Calculated properties

crystal & space group & functional & plasma frequency [eV] & rms Fermi velocity [×10⁵ m/s] & resistivity times mean free path [×10⁻¹⁶ Ω m²] & lowest plasma frequency [eV] & highest plasma frequency [eV] & resistivity times mean free path along best axis [×10⁻¹⁶ Ω m²] \\
\hline
CoMn3B4 & Pm & DFT-r2SCAN & 2.91 & 2.95 & 18.7 & 2.58 & 3.14 & 16.4 \\